Calculated properties

[a mean-field microkinetic model on optB88-vdW//rev-vdW-DF2 (worse than guessing on published processes)] thermal ALD of Mo on Mo(321) using MoCl5 and N2H4, doses: 10 Pa for 2 s then 100 Pa for 10 s, with 5 s purges (remark: this model missed its lab check; every site acts as a step edge in the model; saturation is unsure, as dense layers rebuild the surface; no growth of Mo, with solid MoCl2 favoured; that may be false, as this functional puts deposition too far uphill): net areal density of Mo atoms added per cycle at 100 °C = 0.00 atoms/nm², net areal density of Mo atoms added per cycle at 200 °C = 0.00 atoms/nm², net areal density of Mo atoms added per cycle at 300 °C = 0.00 atoms/nm²